| compound | space group | theory | g(EF) [per eV per atom] |
|---|---|---|---|
| hexagonal Zr5GeBi3 | P63/mcm | r2SCAN | 0.53 |
| rhombohedral ScMg3In | R3m | r2SCAN | 0.67 |
| Ba2Ag3Zn2 | C2/m | r2SCAN | 0.65 |
| monoclinic HfTiN | C2/m | r2SCAN | 0.77 |